SCAN gives the (010) surface of NaLiSb2Se4 (Cm) (8.6 Å film) an ionization energy of 5.0 eV.